Simulation summary

compound	space group	case	theory	remark	result
bare NiAl(110)	-	ordered monolayer of the thiol C12H26S (R-SH → RS* + ½ H2, R = dodecyl), 4.33 molecules per nm², 1 per cell	rev-vdW-DF2	this kind of calculation missed its lab check; such tilts were far too large	off-normal tilt of the molecular chains 44 degrees
near-interface Zn_Al in an a-Al2O3/a-InGa3Zn2O8 stack	-	at a depth of 1.5 Å in amorphous Al2O3 from interface 1, 4-fold coordinated by O	HSE06	one site in one model	total spin magnetisation in charge state 0 1 Bohr magnetons; nearest-neighbour distance of the Zn atom (Zn–O), q = 0 1.882 Å; IAO atomic charge of Zn for the defect in charge state 0 1.56 e; largest atomic Hirshfeld spin population, on O, charge state 0 0.74 Bohr magnetons
initially clean MgO(100) with 11.4 nm⁻² O exchanged for S	-	reaction O(surface) + H2S(g) → S(surface) + H2O(g), 1.41 nm² supercell	rev-vdW-DF2//r²SCAN+rVV10	not checked against measurements; a rebuilt layer, which a real surface needn't reach; the slab may be too thin	cumulative average reaction energy up to this coverage, starting from zero 0.78 eV; average reaction energy from 8.5 per nm² to this coverage 0.66 eV
bare bixbyite In2O3(111)	-	etch step (*Cl)2(*O)2(*OH)InCl → the surface without it + InCl3(g) (InCl3 leaving; once the site has reacted with 3 HCl), 1.78 nm² cell	RPBE//r²SCAN+rVV10	not checked against measurements; it's only for a move to another site; other bonds change too	reaction energy to the adsorbed products, before desorption -0.89 eV
the gas-phase dissociative electron attachment e⁻ + TeCl(NEt2) → TeCl + NEt2⁻	-	-	B2GP-PLYP-D3(BJ)//ωB97X-D3(BJ)	not checked against measurements	thermodynamic threshold energy at 0 K 1.35 eV
amorphous SiO2 with 4.1 OH per nm²	-	band of the O-H stretch of hydrogen-bonded OH bonded to Si (the lower in wavenumber of 2 such; one mode per cell) at the reacting site before the step O-H* + SiMe3(NC4H8) → O-SiMe2(NC4H8)* + CH4, 1.5 nm² cell	PBEsol	one small patch, and a learned potential made the glass	average bond length for the stretching mode 0.993 Å
molybdenum silicide MoSi2	I4/mmm, tetragonal	vacancy-mediated Co diffusion, occupying the Mo lattice site, associated with a missing Mo atom	optB86b-vdW on r²SCAN geometries	the same calculation in r2SCAN missed its lab check; may not be converged with the cell's size; an upper bound; a lower path may be missing	extrinsic diffusion activation energy (fixed vacancy concentration) 5.56 eV
amorphous In-Ga-Zn-O (In:Ga:Zn = 1:3:2)	-	Ga atom (with a share of the trapped electrons; neighbours O at 1.84, 1.89 and 1.90 Å; nearest metal Ga at 2.50 Å; 1.58 Å from the defect) at an O vacancy with one H 2.2 Å away (charge -1; as H on metal; the missing O was bonded to 3 Ga; the metals nearest to the vacant site are Ga at 1.6 Å, Ga at 1.6 Å, Ga at 2.5 Å, Ga at 3.2 Å and Ga at 3.3 Å)	LAK on r²SCAN geometries	such values missed their lab check; a learned potential made the glass; metals trap two of the electrons, and in HSE06 such forms are almost never as stable as charge +1; the sign means little, as η is near 1	⁷¹Ga NMR quadrupolar coupling parameter C_Q -18.9 MHz; asymmetry ηQ of the quadrupole coupling tensor 0.94
Ge-I	-	substitutional C impurity neighboring a substitutional N impurity, minimum-energy configuration at every charge state	HSE06	-	lowest principal value of the force dipole tensor at defect charge q = -1, Fermi level at the top of the valence band (positive when it dilates the crystal) -26.0 eV; intermediate principal double-force moment of the defect (elastic dipole, positive = expansive), charge -1, Fermi level at the top of the valence band -26.0 eV; maximum principal elastic dipole, charge -1, EF − E_VBM = 0 (positive for expansion) 0.7 eV
nickel silicide NiSi	Pnma, orthorhombic	Sb impurity, chemical potentials bounded by the elemental phases or spontaneous vacancy formation, competing compounds not considered	r2SCAN	not checked against measurements	equilibrium Ea for interstitial diffusion from the ground-state site, Ni-rich 6.00 eV; equilibrium Ea for interstitial diffusion from the ground-state site, Si-rich 5.05 eV
an extra N atom in amorphous Ta4N	-	in one cell, at the most stable site, with nearby atoms Ta 2.14, Ta 2.15, Ta 2.18, Ta 2.20, Ta 2.27, Ta 2.30 Å away	r2SCAN	a learned potential made the glass	q_Bader(N) -1.74 e; approximate partial atomic volume of nitrogen 2.6 Å3; largest single-atom displacement in the host matrix (species: Ta) 0.13 Å
magnesium zinc selenide MgZn3Se4	P-43m, cubic	As-on-Zn substitution, ordered phase of the alloy	r2SCAN	-	number of unpaired spins in charge state +2 1; number of unpaired spins in charge state +1 0.0; number of unpaired spins in charge state 0 1; number of unpaired spins in charge state -1 0.0; As local moment for q = +2 (PAW sphere) 0.07 Bohr magnetons; As local moment for q = 0 (PAW sphere) 0.34 Bohr magnetons
nickel silicide NiSi2	Fm-3m, cubic	F randomly substituted for Si, 12.1 defects per 100 lattice sites, i.e. 18% of the Si sublattice	r²SCAN on PBEsol geometries	the lattice partly rebuilt itself on relaxing; not fully relaxed	g(EF), electronic density of states per atom at the Fermi level 0.24 states/(eV atom)
(2×2)-O/Ru(0001) (0.25 ML, hcp hollow)	-	Cl atom (bonded to W, and to 2 Ru of the surface) of intact adsorbed WOCl4, adsorbate coverage of 0.99 per nm²	RPBE ΔSCF on r²SCAN+rVV10 geometries	not checked against measurements; at best metastable, as a reacted form is lower	Cl 2p3/2 binding energy shift relative to Cl bonded to W in gas-phase WOCl4 (work function of the adsorbate-free surface added) -1.89 eV
Zr(NEtMe)4 adsorbed on bare β-Si3N4(0001)	-	non-dissociative adsorption, θ = 0.67 nm⁻²	r²SCAN+rVV10	partly dissociated, with a bond stretched by over 18%; the surface is metastable, as it has a lower form	adsorption-induced deformation energy of the surface 3.19 eV; deformation energy of the adsorbate 5.51 eV; interaction term of the adsorption energy, with adsorbate and surface in their deformed geometries -17.01 eV; dispersion component of the adsorption energy from the nonlocal correlation functional -1.34 eV
a shorted capacitor of polar (Pca21) Hf0.5Zr0.5O2 (111) between Ru(0001) electrodes	-	6 cation planes thick, ordered alloy, hcp Ru strained to fit the film, abrupt single-domain model, polarization counted from cubic fluorite, with Al in place of the metal of the electrode's first plane at its top interface, polarized toward the top interface, planes counted from the interface that the polarization points away from	r²SCAN+rVV10	not checked against measurements	mean cation Bader charge q_Bader in cation plane 1 2.57 e; mean cation Bader charge q_Bader in cation plane 2 2.67 e; mean cation Bader charge q_Bader in cation plane 3 2.67 e; mean cation Bader charge q_Bader in cation plane 4 2.67 e; mean cation Bader charge q_Bader in cation plane 5 2.67 e; mean cation Bader charge q_Bader in cation plane 6 2.45 e